Simulation summary

| Compound | Space group | Functional | Heat of formation [eV atom⁻¹] |
|---|---|---|---|
| Na₃Sr₂Th₃F₁₈ | I4̄3m | r2SCAN | -4.04 |